Simulation summary

compound	space group	method	mean atomic volume [Å³/atom]
ZnGa$_2$Po$_4$	Ama2	PET-MAD-S 1.6 (machine-learned potential)	33.1